| formula | space group | case | functional | density of states N(E) averaged over approximately E$_{F}$ ± 0.2 eV [states/eV per atom] |
|---|---|---|---|---|
| Al1 N1 P1 Sb1 | P3m1, no. 156 | in the GaAlNP lattice | LDA+SOC | 0.179 |